Computed values

crystal, case, method, remark, result
pristine W(110), "inhibitor layer of 1-octanethiol (bound by OctSH → C8H17S* + ½ H2), 1.48 nm² cell", rev-vdW-DF2//r2SCAN+rVV10, r2SCAN+rVV10 missed its lab check on layers' densities and losses, reaction energy per added molecule (from 0 to 0.7 per nm²) -2.97 eV; reaction energy per added molecule (from 0.7 to 1.3 per nm²) -3.06 eV; reaction energy per added molecule (from 1.3 to 2 per nm²) -2.83 eV; reaction energy per added molecule (from 2 to 2.7 per nm²) -2.51 eV; reaction energy per added molecule (from 2.7 to 3.4 per nm²) -2.65 eV; reaction energy per added molecule (from 3.4 to 4 per nm²) -3.31 eV
F impurity at the bcc-Mo Σ19(116)[1-10] STGB, "most stable site, one solute atom per 0.61 nm²", r2SCAN meta-GGA, -, shortest F-Mo distance from the solute 2.21 Å; Bader charge of the F solute -0.83 e; Voronoi volume of the F solute 14.7 Å³
gas-phase dissociative ionization e⁻ + AuCl(PMe3) → Au(PMe3) + Cl⁺ + 2 e⁻, -, B2GP-PLYP-D3(BJ)//ωB97X-D3(BJ), not checked against measurements, thermochemical threshold energy at 0 K 17.54 eV
substitutional fluorine impurity (F_O) in amorphous InGaZnO4 prepared by melt quenching at 3 K/ps, "at an O site originally bonded to Zn at 1.99 Å, In at 2.03 Å, In at 2.05 Å, Fermi level at the conduction band minimum, against ½F2 and ½O2", HSE06 (relaxed in HSE06), "a learned potential made the glass; not checked against measurements; one site in one model; the ion has left its site, so it's more like an interstitial near a neutral vacancy", formation energy (charge -1) 0.23 eV
perovskite cell of 4 SrTiO3 units with 1 of its strontium atoms replaced by barium, "(110) film at 0% biaxial strain, space group Pm, pseudocubic axes a ≤ b", DFT (PBEsol), "the same calculation in r2SCAN+rVV10 missed its lab check; for one orientation of the dopants; the cell is polar, so this may be a frozen ferroelectric's response; r2SCAN+rVV10 missed a lab check of how strain shifts anatase's soft mode; omits the quantum motion that keeps real SrTiO3 non-polar", soft-mode frequency along a 90 cm-1; soft-mode frequency along b 90 cm-1; soft-mode frequency along c 90 cm-1; soft-mode share of the ionic permittivity along a 0.10; soft-mode share of the ionic permittivity along b 0.10; soft-mode share of the ionic permittivity along c 0.56
gas-phase dissociation MeSO3H → CH3SO2 + OH, parent molecule: methanesulfonic acid, PBE0-D3(BJ)//ωB97X-D3(BJ), not checked against measurements, bond dissociation energy at 0 K 3.63 eV
perovskite cell of 8 SrTiO3 units with 4 of its strontium atoms replaced by calcium, "one quasi-random cell, (110) film clamped to the lattice of SrRuO3, space group Pm, pseudocubic axes a ≤ b", DFT-LDA, the same calculation in PBEsol on the r2SCAN+rVV10 structure missed its lab check; functionals give different space groups; for one orientation of the dopants, optical permittivity along a 6.13; optical permittivity along b 5.70; optical permittivity along c 6.13
β-Si3N4(0001) with 6.0 NH2 and 6.0 NH per nm², "band of the antisymmetric C-H stretch of CH3 bonded to N (2 modes per cell) at the reacting site after the step N-H* + SiMe3(NMe2) → N-SiMe2(NMe2)* + CH4, 1.5 nm² cell", r2SCAN+rVV10, such values missed their lab check in r2SCAN+rVV10; the product may have lower forms, harmonic wavenumber (intensity-weighted mean) 3103 cm-1; anharmonic wavenumber (Morse estimate) 2977 cm-1; harmonic wavenumber with D in place of H 2293 cm-1